We ran r²SCAN+D3(BJ) on Mo$_{2}$Ta$_{2}$S$_{7}$Te [P3m1] and found that its ΔE$_{f}$ is -1.03 eV atom⁻¹.
We ran DFT (PBEsol) on Ir$_{2}$Np [R$\bar{3}$m] and found that its ΔE$_{f}$ is -0.28 eV atom⁻¹.
We ran DFT (PBEsol) on Ga$_{3}$AuZr$_{2}$ [R$\bar{3}$m] and found that its ΔE$_{f}$ is -0.59 eV atom⁻¹.
When Ti5C4O [R-3m] is calculated with DFT (PBEsol), the ΔE$_{f}$ is -1.31 eV atom⁻¹.
We ran SevenNet-0 (machine-learned potential) on Nb$_{2}$ScLaSi$_{2}$ [Ima2] (remark: doubtful: it relaxed to a cell whose proportions differ from the given one's by over 8%) and found that its ΔE$_{f}$ is -0.57 eV atom⁻¹.
When K2Ta4V2O13 [C2/m] is calculated with PBE+U, the ΔE$_{f}$ is -2.98 eV atom⁻¹.
We ran vdW-DF-C09 on Cu$_{5}$HgPt$_{4}$ [P4/mmm] (remark: doubtful: it includes the strain energy of another functional's geometry) and found that its ΔE$_{f}$ is -0.10 eV atom⁻¹.
When Sb$_{4}$SSe$_{3}$Te$_{2}$ [R3m] is calculated with r²SCAN+D3(BJ), the ΔE$_{f}$ is -0.21 eV atom⁻¹.
We ran DFT (PBEsol) on MoBaAsO$_{6}$ [P$\bar{3}$1m] and found that its ΔE$_{f}$ is -2.06 eV atom⁻¹.
We ran RPA@r²SCAN on InCdPS [R3m] and found that its ΔE$_{f}$ is -0.57 eV atom⁻¹.
When CoAsS [Pmn2$_{1}$] is calculated with RPA@r²SCAN, the ΔE$_{f}$ is -0.53 eV atom⁻¹.
When Sr3Ta2TiO9 [P-3m1] is calculated with HSE06 hybrid DFT, the ΔE$_{f}$ is -3.06 eV atom⁻¹.
When Ba2AuAg3Pb4 [P-4m2] is calculated with PET-OMAD-S (machine-learned potential), the ΔE$_{f}$ is -0.30 eV atom⁻¹.
We ran MS-B86bl on U$_{2}$KSe$_{6}$ [Immm] (remark: doubtful: it includes the strain energy of another functional's geometry) and found that its ΔE$_{f}$ is -0.94 eV atom⁻¹.
When AlCu$_{2}$Ba [R$\bar{3}$m] is calculated with vdW-DF3-opt2, the ΔE$_{f}$ is -0.23 eV atom⁻¹.
We ran HSE06 hybrid DFT on BiAuO$_{2}$ [P6$_{3}$/mmc] and found that its ΔE$_{f}$ is -0.65 eV atom⁻¹.
When Mg3HgZnTe5 [R3m] is calculated with SCAN (remark: doubtful: it includes the strain energy of another functional's geometry), the ΔE$_{f}$ is -0.70 eV atom⁻¹.
When Cs2Ru4As3P [Amm2] is calculated with LAK (remark: doubtful: it includes the strain energy of another functional's geometry), the ΔE$_{f}$ is -0.62 eV atom⁻¹.
When ordered Cd$_{0.25}$Zn$_{0.75}$S [P$\bar{4}$m2] is calculated with MACE-MPA-0 (machine-learned potential), the ΔE$_{f}$ is -0.76 eV atom⁻¹.
When ordered V$_{3}$As$_{0.75}$P$_{0.25}$ [Fm$\bar{3}$] is calculated with r2SCAN meta-GGA, the ΔE$_{f}$ is -0.57 eV atom⁻¹.
We ran r2SCAN meta-GGA on Cs2BaPb2Te4 [C2/m] (remark: doubtful: it includes the strain energy of another functional's geometry) and found that its ΔE$_{f}$ is -1.11 eV atom⁻¹.
When ZnAg$_{9}$ [Pmmm] is calculated with HSE06 hybrid DFT, the ΔE$_{f}$ is -0.01 eV atom⁻¹.
We ran AM05 on C2Si3 [Imma] (remark: doubtful: it includes the strain energy of another functional's geometry) and found that its ΔE$_{f}$ is 0.39 eV atom⁻¹.
We ran DFT (PBEsol) on K2AgMnBr6 [C2/m] (spins ferromagnetic) and found that its ΔE$_{f}$ is -1.16 eV atom⁻¹.
We ran vdW-DF-C09 on AgBaPO$_{4}$ [P$\bar{4}$2c] and found that its ΔE$_{f}$ is -2.08 eV atom⁻¹.
When Ti$_{2}$C [P$\bar{3}$m1] is calculated with HSE06 hybrid DFT, the ΔE$_{f}$ is -0.75 eV atom⁻¹.
We ran r2SCAN meta-GGA on FeRh2In3 [P4/mmm] (remark: not the ground state) and found that its ΔE$_{f}$ is -0.24 eV atom⁻¹.
When Ga$_{3}$LiCa [I$\bar{4}$m2] is calculated with DFT (PBEsol), the ΔE$_{f}$ is -0.44 eV atom⁻¹.
When PdMn$_{3}$Ti$_{4}$ [P4/mmm] is calculated with r2SCAN meta-GGA (remark: doubtful), the ΔE$_{f}$ is -0.25 eV atom⁻¹.
We ran MACE-MPA-0 (machine-learned potential) on Ni$_{5}$Co$_{4}$Fe$_{3}$ [P4/mmm] and found that its ΔE$_{f}$ is -0.04 eV atom⁻¹.
When KHCl$_{2}$ [R$\bar{3}$m] is calculated with r2SCAN meta-GGA, the ΔE$_{f}$ is -1.41 eV atom⁻¹.
We ran mBEEF on VCo4Ga3 [I4/mmm] (remark: doubtful: it includes the strain energy of another functional's geometry) and found that its ΔE$_{f}$ is -0.41 eV atom⁻¹.